{"formula": "AlGaB2P4", "sg": "P3m1", "case": "2 + 2 superlattice", "xc": "DFT (PBEsol)", "formation energy [eV per atom]": -0.17}
{"formula": "SnPbSi₄Ge₆", "sg": "Pmm2, orthorhombic", "case": "(2,2) superlattice", "xc": "PET-MAD-S 1.6 (machine-learned potential)", "formation energy [eV per atom]": 0.08}
{"formula": "Sc₂InGaAl₂N₆", "sg": "P4mm, tetragonal", "case": "(1,1) superlattice", "xc": "DFT (PBE)", "remark": "doubtful: it includes the strain energy of another functional's geometry", "formation energy [eV per atom]": -0.86}
{"formula": "CoNiTe₄", "sg": "P3̄m1, trigonal", "case": "(2,2) superlattice", "xc": "MACE-MPA-0 (machine-learned potential)", "formation energy [eV per atom]": -0.25}
{"formula": "SnGe₃Te₂Se₂", "sg": "Cm, monoclinic", "case": "(4,4) superlattice", "xc": "DFT (PBEsol)", "formation energy [eV per atom]": -0.20}
{"formula": "Ga4P2AsSb", "sg": "I-4", "xc": "PET-OMat-S (machine-learned potential)", "formation energy [eV per atom]": -0.30}
{"formula": "CdF₂", "case": "sheet", "xc": "r2SCAN+rVV10", "remark": "doubtful: it includes the strain energy of another functional's geometry", "formation energy [eV per atom]": -2.31}
{"formula": "InTe", "case": "sheet", "xc": "PET-OMAD-S+D3(BJ) (machine-learned potential)", "formation energy [eV per atom]": -0.09}